We ran AM05 on O3PbSr (#221) (remark: without LO-TO splitting) and found that its highest phonon wavenumber at q = 0 (without LO–TO splitting) is 640 1/cm.